Calculated properties

Formula  Space group  System  Theory  Remark  Result
orthorhombic MgInSbTe  #29  -  r2SCAN+rVV10  -  total magnetic moment per atom 0.00 μ_B/atom
orthorhombic ZnBeO$_{2}$(130)  #26  -  r2SCAN  -  E$_{surf}$ 1.23 J/m²
orthorhombic TlInF$_{4}$(100)  #57  -  r2SCAN  -  E$_{surf}$ 0.15 J/m²
CaAu2HfO4  P2/m  (11-1) surface  r2SCAN  -  IP 5.23 eV
triclinic FeCo$_{47}$Si$_{23}$B  #1  -  r2SCAN  -  density ρ 7.72 g/cc; energy above the convex hull of competing phases 28 meV/atom; cohesion energy 5.03 eV/atom; total DOS at the Fermi energy 0.46 per eV per atom
orthorhombic Cs$_{2}$K$_{2}$PdTe$_{2}$Cl$_{2}$  #65  -  r2SCAN+rVV10  -  total magnetic moment per atom 0.00 μ_B/atom
Cs2Cd2O3  P21/m  -  r2SCANh  -  computed minimum direct band gap 2.15 eV; density ρ 5.84 g/cc; energy above the convex hull of competing phases 10 meV/atom
C14 Laves phase ScTc$_{2}$  #194  -  r2SCAN  -  total magnetic moment per atom 0.00 μ_B/atom
rhombohedral Tl$_{2}$Mg$_{24}$Te$_{13}$Se$_{13}$(11-20)  #146  -  r2SCAN  may be polar  E$_{surf}$ 0.47 J/m²
cubic LiCuSb  #216  -  r2SCAN  -  total magnetic moment per atom 0.00 μ_B/atom
tetragonal Ti$_{4}$NiHg$_{4}$(001)  #139  no spin  r2SCAN  -  E$_{surf}$ 0.36 J/m²
langasite-type Ca$_{3}$Al$_{3}$NbSi$_{2}$O$_{14}$(21-31)  -  -  r2SCAN  -  E$_{surf}$ 1.37 J/m²